Simulation summary

amorphous-phase La₂Si₂O₇, reaction Si-O + H2O → Si-OH + H-O of one molecule with one Si-O bond, at one 1.6 Å bond picked as typical, with the attacked Si bonded to 4 O, and the leaving O to 1 Si and 2 La at angles of 124° and 134° to the bond, with the molecule beside it, before it reacts; r2SCAN+rVV10 (remark: a learned potential made the glass; other bonds change too); partial charge of the attacked silicon from Bader analysis 3.22 e; q_Bader(leaving O) -1.54 e; q_Bader(O of the molecule) -1.36 e; Bader effective charge of the H atom that undergoes transfer 0.66 e